Simulation summary

Crystal & Space group & Case & Functional & Remark & Result \\
\hline
monoclinic ordered Mg₀.₅Cd₀.₂₅Zn₀.₂₅S & Cm & (010) face, 9.9 Å thick layer & PBEsol & - & E_vac − E_CBM 3.7 eV \\
ZrIrAs & P31m & - & r²SCAN & - & lattice constant a 6.601 angstrom; c 3.986 angstrom \\
SnZrBr6 & R-3 & (11-20) surface, 13.6 Å film & rMS-RPBEl & doubtful: it includes the strain energy of another functional's geometry & surface energy -0.1 J/m2 \\
orthorhombic ordered In₀.₅Ga₀.₅Se & Pmma & mercury substitutional on indium, 1-in-8 replacement & HSE06+D3(BJ) & doubtful & total magnetization of the cell 0.500 μB; max. atomic spin moment ms 0.060 μB \\
monoclinic Ag₅CuAu & P2/m & - & PBEsol & - & density of states within about 0.4 eV of the Fermi energy 0.264 states/eV per atom; energy of mixing ΔE_mix (reference states: Ag₅Cu₂ and Ag₅Au₂, both in space group R3̄m) -21.63 meV per atom \\
monoclinic Ag₉Cu₃Sn₄ & Pm & neutral hydrogen interstitial defect, supercell size: 32 atoms, reference: pure elements & r²SCAN & - & defect formation energy 0.7 eV \\
tetragonal ordered Zr₂.₅Ti₀.₅Zn₂ & P4/mmm & neutral zinc vacancy (site 1 of 2), supercell size: 40 atoms, reference: pure elements & r²SCAN & - & defect formation energy 1.8 eV \\
tetragonal ordered Na₀.₅Li₀.₅BaH₃ & P4/mmm & neutral sodium vacancy, supercell of 40 atoms & HSE06 & - & theoretical largest Eg near the Fermi energy 3.017 eV; theoretical gap between the highest occupied and lowest unoccupied levels 0.000 eV \\
tetragonal LaPd₂GaGe & P4/nmm & (100) face, 8.6 Å thick layer & PBEsol & - & workfunction 4.0 eV \\
PtPb2 & I4/mcm & (100) surface, 7.0 Å film & AM05 & - & workfunction 3.3 eV \\
tetragonal Ag₄Zn₅ & I4/mmm & - & PET-OMat-S (machine-learned potential) & - & bulk modulus 85 GPa \\
W3P2N & P-62c & - & vdW-DF2 & doubtful: it includes the strain energy of another functional's geometry & energy of mixing ΔE_mix (reference states: WN and WP, both in space group P6̄m2) 198.1 meV per atom \\
orthorhombic CuSiO₃ & Pmma & chromium substitutional on silicon, 1-in-8 replacement & r²SCAN+rVV10 & not the ground state & lattice constant a 8.457 angstrom; cell parameter along the b axis 2.853 angstrom; c 4.652 angstrom; ⟨d⟩ from the doped site to its 4 NNs 1.780 angstrom; change in average atomic volume 0.193 % \\
hexagonal Ba₄CaAl₅Sn & P6̄m2 & neutral barium self-interstitial, supercell size: 33 atoms, reference: pure elements & MACE-MPA-0 (machine-learned potential) & - & defect formation energy 2.2 eV \\
tetragonal Ca₂AsH & P4/nmm & (100) face, 4.4 Å thick layer & HSE06 & - & separation of the film's two opposite outermost atomic planes 4.559 angstrom; shortest interatomic distance 2.321 angstrom \\
HfGeO4 & P21212 & (010) surface, 10.0 Å film & r²SCAN+rVV10 & - & VBM depth below vacuum 6.8 eV \\
KIrS2 & - & (11-20) film, about 11 Å thick (on the ordered crystal's own axes), with Ag for the outermost K & HSE06 & - & theoretical Eg 1.4 eV \\
SrCoZnP & P4/nmm & (101) surface, 3.5 Å film & PBEsol+DMFT & - & maximum PM-phase persistent d-shell moment 0.275 μB; largest unscreened (instantaneous) d-shell local moment 1.348 μB; quasiparticle mass enhancement 1.220 \\
lacunar spinel V₄GeSe₈ & - & (001) face, 5.0 Å thick layer & PBEsol & - & net magnetization 0.3 μ_B/atom \\
cubic GdAuCu₄ & F4̄3m & neutral carbon interstitial defect, supercell size: 24 atoms, reference: pure elements & r²SCAN & doubtful: it includes the strain energy of another functional's geometry & defect formation energy 2.7 eV \\
tetragonal Sr₂MnAsO₆ & I4/m & neutral manganese vacancy, supercell size: 40 atoms, reference: pure elements & PBEsol & doubtful & defect formation energy 2.9 eV \\
CdGaAsS & R3m & Br substituting for S, 1 in 13 & HSE06 & - & theoretical largest Eg near the Fermi energy 1.188 eV; theoretical gap between the highest occupied and lowest unoccupied levels 0.000 eV \\
orthorhombic VMo₂TaS₈ & Pmm2 & - & BEEF-vdW & - & density of states within about 0.4 eV of the Fermi energy 0.521 states/eV per atom \\
trirutile-type MgTa₂O₆ & - & silver substitutional on magnesium, 1-in-4 replacement & TASK & doubtful & total magnetization of the cell 0.333 μB; max. atomic spin moment ms 0.174 μB \\